{"formula": "gaseous BCl3(OMe2)", "case": "name: trichloro(dimethyl ether)boron", "xc": "binary-encounter-Bethe (BEB) theory on G0W0 levels//ωB97X-D3(BJ)", "remark": "not checked against measurements", "total electron-impact ionization cross section at 100 eV [Å²]": 19.3, "total electron-impact ionization cross section at 200 eV [Å²]": 15.1, "total electron-impact ionization cross section at 500 eV [Å²]": 8.76, "total electron-impact ionization cross section at 1000 eV [Å²]": 5.28}
{"formula": "reaction cyclo[CH2CHCHCHCHCH]* → C6H6* + H* on Si/Ti-terminated C54-TiSi2(131) (axes a < b < c)", "xc": "RPBE//rev-vdW-DF2", "activation barrier from the adsorbed reactant [eV]": 0.62}
{"formula": "gas-phase ligand exchange Sn(CH3)4 + Si(CH3)3(N(CH3)2) → Sn(N(CH3)2)(CH3)3 + Si(CH3)4", "xc": "ωB97M-V//ωB97X-D3(BJ)", "remark": "not checked against measurements", "activation enthalpy at 298 K (from separated reactants, singlet path) [kJ/mol]": 199.6}
{"formula": "amorphous In-Ga-Zn oxide (In:Ga:Zn = 1:3:6)", "case": "In atom (neighbours O at 2.09, 2.09, 2.16, 2.24, 2.24 and 2.29 Å; nearest metal Ga at 3.02 Å; 4.97 Å from the defect) at an O vacancy with one H 2.3 Å away (charge 0; as H on metal; the missing O was bonded to 1 Ga and 2 Zn; the metals nearest to the vacant site are Ga at 1.7 Å, Zn at 1.8 Å, Zn at 2.2 Å, Zn at 2.6 Å and Ga at 3.2 Å)", "xc": "DFT (r2SCAN)", "remark": "a learned potential made the glass; this form is never the stable one in HSE06", "net s spin on the atom (in its PAW sphere) [electrons]": 0.003, "net p spin on the atom (in its PAW sphere) [electrons]": 0.002, "net d spin on the atom (in its PAW sphere) [electrons]": 0.001}